First-principles data

monoclinic ZrO2 in P21/c, #14, C atom occupying an O lattice site neighboring an Y atom occupying a Zr lattice site, charge +3, on the O site with 3 Zr at 2.05 to 2.16 Å, atom: C with 2 O at 1.30 to 1.33 Å and 2 Zr at 2.45 to 2.62 Å, part of the defect; r2SCAN meta-GGA; net Bader charge on C in the ground state: 1.14 e
amorphous In-Ga mixed oxide with a molar In-to-Ga ratio of 2:1, O atom (bonded to 3 In; 3.93 Å from the defect) at interstitial H (charge -1; as H on metal; nearest metals In at 1.8 Å, In at 2.0 Å, In at 2.1 Å, Ga at 3.2 Å and In at 3.5 Å); LAK on r2SCAN geometries (remark: such values missed their lab check; a learned potential made the glass; usually not the lowest form at this charge); ¹⁷O C_Q: 4.82 MHz